Calculated properties

hydroxylated monoclinic HfO2(-111), with 2.3 terminal OH and 2.3 bridging OH per nm², reaction O-H* + Hf(NEtMe)4 → O-Hf(NEtMe)3* + HNEtMe (Hf(NEtMe)4 = tetrakis(ethylmethylamido)hafnium), 1.31 nm² cell by ωB97M-V//r²SCAN+rVV10 (remark: not checked against measurements) → reaction energy (from the separated reactants to the adsorbed products) -3.59 eV, reaction energy (from the separated reactants to the separated products) -2.93 eV, reaction energy (from the separated reactants to the separated products, with the surface annealed) -3.21 eV, desorption energy of the gaseous product 0.66 eV
clean TiN (100) facet, reaction [C5H7O2]* + WF6 → F* + [C5H7O2]WF5* at a full inhibitor layer of acetylacetone (enol) (bound by Hacac → C5H7O2* + ½ H2; 3.4 per nm²), less one molecule per cell,, 1.78 nm² cell, gas at 10 Pa by transition-state theory on rev-vdW-DF2//r²SCAN+rVV10 (remark: not checked against measurements; from a constrained structure, not a true saddle; its electronic state is in doubt; other bonds change too; the adsorbed precursor is ionized, so this holds only at about one per cell; with estimated vibrations) → log10 of the net rate per site in s⁻¹, ignoring competing reactions (250 °C) -0.5, log10 of the net rate per site in s⁻¹, ignoring competing reactions (400 °C) -0.6, log10 of the net rate per site in s⁻¹, ignoring competing reactions (550 °C) -0.6
clean Ru(0001), inhibitor layer of (dimethylamino)dimethyl(octyl)silane (bound by SiMe2(nOct)(NMe2) → SiC12H28N* + ½ H2), 1.57 nm² cell, 0.6 molecules per nm² by r²SCAN+rVV10 → fraction of the surface covered by the molecules' van der Waals spheres 0.50, diameter of the widest opening 6.8 Å, mean height of the molecules' top atoms above the surface 5.4 Å
clean Cu(111), reaction Si(OH)(OtBu)3 → C12H27O4Si* + H* (by C-H scission; Si(OH)(OtBu)3 = tris(tert-butoxy)(hydroxy)silane), 1.48 nm² cell, gas at 10 Pa by transition-state theory on optB88-vdW//r²SCAN+rVV10 (remark: r2SCAN+rVV10 missed its lab check on sticking probabilities; with estimated vibrations) → log10 of the rate constant of the reaction from the adsorbed state in s⁻¹ (250 °C) -1.5
amorphous SiO2 with 4.1 OH/nm², reaction [C4H12NSi]* + RuCpEt(CO)2 → [C4H12NSi]Ru(C5H5)Et(CO)* + CO (RuCpEt(CO)2 = dicarbonyl(cyclopentadienyl)(ethyl)ruthenium) at a full inhibitor layer of bis(dimethylamino)dimethylsilane (bound by SiMe2(NMe2)2 + H* → SiC4H12N* + C2H7N; 2.1 per nm²), less one molecule per cell,, 1.45 nm² cell by ωB97M-V//r²SCAN+rVV10 (remark: not checked against measurements; one patch of a glass that a learned potential made; the reference layer relaxed to a lower form; the slab has a lower form) → reaction energy (from the separated reactants to the adsorbed products) 0.56 eV, reaction energy (from the separated reactants to the separated products) 0.78 eV
clean W(110), tetrakis(dimethylamido)hafnium adsorbed on a full inhibitor layer of butyltrihydroxysilane (bound by Si(nBu)(OH)3 → SiC4H11O3* + ½ H2; 5.4 per nm²), 1.48 nm² cell, gas at 10 Pa by transition-state theory on rev-vdW-DF2//r²SCAN+rVV10 (remark: not checked against measurements; with estimated vibrations) → log10 of the equilibrium fractional coverage by the intact molecule, ignoring reactions (250 °C) -11.4